First-principles data

Formula & System & Method & Remark & Parent bulk phase energy with the monoclinic (P21/c) bulk set to zero [meV per cation] \\
\hline
freestanding (010)-oriented HfO$_{2}$ thin film 4 cation layers thick, cut from the ferroelectric orthorhombic Pca2_1 phase & polar axis along c, 2 O per surface replaced by 2 F each, per 26 Å² cell & one-shot HSE06 on r2SCAN+rVV10 orbitals and geometries & not checked against measurements & 71.9 \\